Simulation summary

compound, symmetry, system, method, remark, result, measured
K₂MgBrClI₂, No. 71, -, PBEsol, -, E_form -1.68 eV atom⁻¹, -
HgZn₂S₃, No. 160, -, PBEsol, -, cell volume per atom 21.1 Å³ per atom, -
CsNO₂, No. 38, -, r2SCAN, -, cell volume per atom 20.4 Å³ per atom, -
LiVO₃, No. 8, -, r2SCAN, -, hole eff. mass (directional harmonic avg.) 2.898 m_e; isotropic shear modulus μ (Hill approximation) 12.55 GPa; VRH Young's modulus 34.47 GPa; Poisson's ratio (Hill) 0.373; polycrystalline longitudinal sound velocity 5.178 km/s, -
YNbO4, P2/c, +1.2% uniaxial strain along [100], r2SCAN, -, total energy per atom referenced to zero strain 1.340 meV per atom; uniaxial stress σ (positive in tension) 2.950 GPa, -
YAgSeS, No. 156, under biaxial strain of -1% in the (0001) plane, r2SCAN, -, ε⊥ (normal to the (0001) plane) 0.967 %, -
Ti₂Co, No. 139, -, LAK, -, density of states N(E) averaged over approximately EF ± 0.2 eV 0.759 states/eV per atom; ⟨vF⟩ 3.207 10⁵ m/s; spin polarisation of the electronic states near the Fermi level 15.11 %; largest on-site spin moment 1.547 μ_B, -
Ag₂PbBr₄, No. 12, -, PBEsol, doubtful: the cell may not be fully relaxed; without LO-TO splitting, maximum zone-center phonon frequency (no LO-TO splitting) 163 cm-1, -
LiNaHgF₆, No. 149, -, HISS+SOC, doubtful, calculated minimum direct band gap 1.553 eV, -
BaS, No. 194, -, GW (G₀W₀@HSE06), -, calculated minimum direct band gap 3.882 eV, "BaS (NaCl type, Fm-3m): smallest direct gap 3.94 eV (single crystal, 2 K, direct gap at X point)"
CoAsS, Pmn21, +2.4% shear strain between [010] and [001], PBEsol, -, lowest optical phonon frequency at Γ (imaginary shown as negative) 156.1 cm-1, -
FeB-type HfSi, -, -, r²SCAN-L, doubtful: it includes the strain energy of another functional's geometry, E_form -0.75 eV atom⁻¹, "formation enthalpy -34 kcal/mol (298 K, listed as formation energy)"
HfZr₂ScGa₄Sb₄, No. 44, -, PET-OMAD-S (machine-learned potential), -, cell volume per atom 21.0 Å³ per atom, -
BaGa₂SiSe₆, No. 1, -, PET-OMat-S (machine-learned potential), -, cell volume per atom 28.0 Å³ per atom, -
WNbSiN, No. 25, -, PET-MAD-S 1.6 (machine-learned potential), -, lowest optical phonon frequency at Γ (imaginary shown as negative) 162.3 cm-1, -
SrMgAg₂Ga₂, No. 164, -, PET-OMAD-S (machine-learned potential), -, elastic stiffness constant C44 23.60 GPa; Poisson's ratio (Hill) 0.272; polycrystalline longitudinal sound velocity 3.888 km/s; polycrystalline transverse sound velocity 2.176 km/s; elastic-constant Debye temperature TD 260.3 K, -